Calculated properties

crystal; case; theory; remark; log₁₀ of the uptake selectivity ratio, TiSi₂(001) over HfO₂, at 150 °C; log₁₀ of the uptake selectivity ratio, TiSi₂(001) over HfO₂, at 250 °C; log₁₀ of the uptake selectivity ratio, TiSi₂(001) over HfO₂, at 350 °C
adsorbate-free C54-TiSi₂(001) with respect to amorphous HfO₂ with 6.7 surface OH groups/nm²; "initial uptake of tetrakis(dimethylamido)hafnium after the inhibitor pyridine (100 Pa; a layer with a one-molecule gap in each cell wherever it stays), precursor at 10 Pa"; transition-state theory on optB88-vdW//r²SCAN+rVV10 (no better than guessing on published processes); "r2SCAN+rVV10 missed its lab check on sticking probabilities; first steps on ideal surfaces, not a film's selectivity; one patch of a glass that a learned potential made; the slab has a lower form; this approach missed its lab check on selectivity; uptake on TiSi2(001) is rough"; -19.6; -18.0; -16.9